FeTi3S6 (iron titanium sulfide) (P-31c) was studied in r²SCAN, where its theoretical density equals 3.70 g/cm3, its E_coh equals 5.03 eV atom⁻¹ and its DOS at EF equals 0.344 per eV per atom.

Sc2SnO2 (scandium tin oxide) (I4/mmm) was studied in r²SCAN, where its net magnetization equals 0.0 μB per atom.

silicon monoselenide (SiSe) (P-1) was studied in r²SCAN+rVV10, where its mean atomic volume equals 24 Å³ per atom.

Within r²SCAN, Sr2LaSi (Pnma) is found to have a mean atomic volume of 38 Å³ per atom.

Zn3In2O4 (zinc indium oxide) (P-3m1) (spin-unpolarized) was studied in r²SCAN, where its ΔEf equals -1.4 eV atom⁻¹.

Within r²SCAN, Sc2B3N5 (P2_1) is found to have a mean atomic volume of 10 Å³ per atom.

BaBi2O6 (barium bismuth oxide) (P-31m) was studied in r²SCAN, where its net magnetization equals 0.0 μB per atom.

A (150)-oriented surface of intermetallic YCoAl4 (Cmcm) (spin-unpolarized) was studied in r²SCAN, where its work function φ equals 3.9 eV.